Calculated properties

DFT-HSE06 predicts that an O interstitial complexed with Mg on the Si site in 4H-SiC (4H polytype, charge -1, spin 1/2, on the quasi-cubic site of Si, about Cs symmetry, nucleus: Si with 4 C at 1.85 to 1.89 Å, 4.46 Å from the atom with the most spin, mean of 2 alike) has a site spin magnetisation (Voronoi-cell integration) of 0.008 electrons, a spin-up minus spin-down s occupation in the atom's PAW sphere of 0.001 electrons, an integrated p spin density inside the atomic PAW sphere of 0.004 electrons and an atomic d spin population ρ_d (PAW sphere) of 0.001 electrons.
r2SCAN on HSE06 geometries gives Ti on the Hf site complexed with F on the O site in polar orthorhombic HfO2 in Pca2_1 (charge 0, spin 1/2, on the O site with 3 Hf at a mean 2.10 Å, about C1 symmetry, nucleus: Hf with 7 O at 2.04 to 2.23 Å, 3.33 Å from the atom with the most spin) (remark: the electron may be partly the host's own) a site spin magnetisation (Voronoi-cell integration) of 0.004 electrons.
r2SCAN on HSE06 geometries predicts that a vanadium interstitial complexed with a substitutional Au dopant in diamond cubic Si (charge 0, spin 1, about C3v symmetry, nucleus: Si with 4 Si at 2.33 to 2.36 Å, 4.79 Å from the atom with the most spin, mean of 3 alike) has a site spin magnetisation (Voronoi-cell integration) of 0.005 electrons.